HSE06 on r²SCAN geometries gives Si-doped InAs (F-43m, 6.6×10²⁰ cm⁻³, 3.7% of In sites substituted) (neutral dopants in a periodic supercell, lattice constants fixed at the undoped r2SCAN+rVV10 values, without SOC) (remark: not checked against measurements) a free electrons per dopant of 1 and a theoretical energy gap of the pure host crystal of 0.394 eV.